Simulation summary

formula & symmetry & case & functional & remark & density of states within about 0.2 eV of the Fermi level [states/eV per atom] \\
\hline
LuPb2 & I4/mmm & (100) surface, 9.6 Å film & r2SCAN+SOC & - & 0.849 \\
SrPd$_5$Bi$_2$ & Immm & - & DFT (r2SCAN) & - & 0.459 \\
IrRhZnGa & F$\bar{4}$3m & (110)-oriented surface, 8.5 Å thick film & HSE12 & doubtful & 0.333 \\
Zr$_3$SiN & Cmcm & (100)-oriented surface, 5.1 Å thick film & HSEsol & - & 0.522 \\